Computed values

compound  symmetry  theory  remark  result
film of Ta$_3$S$_2$(010) [Aem2] on CdZnTe$_2$(100) [P-4m2] [zincblende (110)]  -  r²SCAN+rVV10 with HSE06 band edges  this method failed a lab check: a barrier's change between two metals on one substrate  electron barrier 0.817 eV; hole barrier 0.713 eV
film of TiN(100) [Fm-3m] on BiOF(001) [P4/nmm]  -  r²SCAN+rVV10 with HSE06 band edges  this method failed a lab check: a barrier's change between two metals on one substrate  electron barrier -0.189 eV; hole barrier 4.39 eV
In$_2$AlP$_3$  I-4m2  HSE  -  computed band gap 2.2 eV
PrPt$_2$(100) [Fd-3m] on Cu(100) [Fm-3m]  -  r²SCAN+rVV10  -  work of separation 2.96 J/m²; shortest distance across 2.51 Å; contact potential -0.374 eV
Fm-3m Au(111) on P-31m SrSb2O6(10-11)  -  r²SCAN+rVV10  -  shortest distance across 2.24 Å; interface dipole -0.263 eV
Fd-3m La2Hf2O7(110) on R3m GeTe(11-20)  -  r²SCAN+rVV10 with HSE06 band edges  -  valence offset (film less substrate) -3.13 eV; conduction offset (film less substrate) 2.07 eV
BaSiF$_6$(11-20) [R-3m] on MoTe$_2$(0001) [P6$_3$/mmc]  -  r²SCAN+rVV10  -  work of separation 0.238 J/m²; shortest distance across 3.12 Å; interface dipole 0.0664 eV
La$_2$Si$_2$O$_7$(011) [P2$_1$/c] on NdRhO$_3$(100) [Pnma]  -  r²SCAN+rVV10  -  work of separation 1.10 J/m²; shortest distance across 2.38 Å; interface dipole -0.831 eV
I4/mcm RbN3(001) on P-4m2 CdZnTe2(001) [zincblende (100)]  -  r²SCAN+rVV10 with HSE06 band edges  -  valence offset (film less substrate) -1.70 eV; conduction offset (film less substrate) 2.33 eV
Na(110) coating on KBr(001)  -  r²SCAN+rVV10  -  spacing 3.42 Å
LaCd(100) [Pm-3m] on C(0001) [P6$_3$/mmc]  -  r²SCAN+rVV10  -  work of separation 1.44 J/m²; shortest distance across 2.67 Å; contact potential -1.54 eV
TiC(100) [Fm-3m] on Ca$_2$PI(10-14) [R-3m]  -  r²SCAN+rVV10  this method failed a lab check: work of separation  work of separation 0.937 J/m²